Computed values

r²SCAN run on NaCm(SeO₄)₂ (P1̄, triclinic) finished: Cm 6d orbital occupancy per atom = 1.1, centre of the filled Cm 6d band with respect to the valence band maximum = -3.56 eV, Cm 5f orbital occupancy per atom = 7.1, centre of the filled Cm 5f band with respect to the valence band maximum = -0.53 eV, Se 4p orbital occupancy per atom = 1.4, mean energy of the filled selenium 4p states measured from the valence band edge = -5.63 eV